Computed values

We ran PBEsol ΔSCF on r2SCAN+rVV10 geometries on a surface Ti atom (bonded to 5 N, and to C of the adsorbate; 0.1 Å above the adsorbate-free surface's top heavy atom) beside intact adsorbed W(CO)6 on clean (100)-oriented TiN surface (surface coverage 0.86 nm⁻²) (remark: its lab check passed, but had no case like this) and found that its core-level Ti 2p3/2 binding-energy shift (relative to the substrate's own line) is -0.07 eV.

We ran r2SCAN ΔSCF on r2SCAN+rVV10 geometries on a surface Ti atom (bonded to 8 Si, and to As of the adsorbate; level with the adsorbate-free surface's top heavy atom) beside intact adsorbed AsH3 on bare C54-TiSi2(001) (coverage 0.64 per nm²) (remark: its lab check passed, but had no case like this; the thin slab distorts; the surface is metastable, as it has a lower form; at best metastable, as a reacted form is lower) and found that its core-level Ti 2p3/2 binding-energy shift (relative to the substrate's own line) is 0.38 eV, its initial-state part of the Ti 2p3/2 shift (relative to the substrate's own line) is 0.68 eV and its final-state (screening) part of the Ti 2p3/2 shift (relative to the substrate's own line) is -0.30 eV.